Calculated properties

Crystal  Space group  Case  Theory  Remark  Residual resistivity ρ_↑ of the spin channel parallel to the initial magnetic moments [micro-ohm cm]  Single-spin-channel residual resistivity ρ<sub>0</sub> (spin antiparallel to the initial magnetisation) [micro-ohm cm]
CoSi (cobalt silicide)  P2<sub>1</sub>3  O atoms dispersed at random in the lattice interstices, 3.1 for every 100 sites of the host lattice, starting from ferromagnetic order, stationary atoms, mean over transport directions  PBEsol + Kubo-Greenwood  not checked against measurements; unreliable and perhaps mostly an artifact, as the method gives even the perfect crystal a sizable resistivity; the host has few or slow carriers, so it may be off severalfold  1000  1000
Co-Al compound CoAl  Pm-3m  vacancies created by randomly removing Al atoms, defect concentration 24% on the Al sublattice, 11.8 per 100 sites overall, FM starting configuration, frozen lattice, orientationally averaged  r2SCAN + Kubo-Greenwood on PBEsol geometries  some moments ended antiparallel, which may not be the lowest order; not fully relaxed; this functional tends to overestimate metals' moments  170  290
Co<sub>2</sub>Si (cobalt silicide)  Pnma  randomly distributed substitutional Si on Co sites, defect concentration 18% on the Co sublattice, 12.0 per 100 sites overall, FM starting configuration, frozen lattice, orientationally averaged  r2SCAN + Kubo-Greenwood on PBEsol geometries  the host has few or slow carriers, so it may be off severalfold; any ferromagnetism of this host is weak, and may not be real; a cell changed shape, which a film might not allow; this functional tends to overestimate metals' moments  280  800
Al3Ti  I4/mmm  antisite disorder, D022 structure, long-range order parameter 0.00, where 1 is ordered and 0 random, begun with parallel moments, atoms at rest, averaged over directions  PBEsol + Kubo-Greenwood  not checked against measurements; a cell changed shape, which a film might not allow; relaxed without spin  230  230
Os-Al compound OsAl  Pm-3m  chemical (antisite) disorder, chemical long-range order 0.00 (1 ordered, 0 random), started with aligned moments, static atoms, averaged over all directions  LDA + Kubo-Greenwood on PBEsol geometries  not checked against measurements; run without spin, though such a defect may be magnetic; the lattice partly rebuilt itself on relaxing; a cell changed shape, which a film might not allow; relaxed without spin  380  380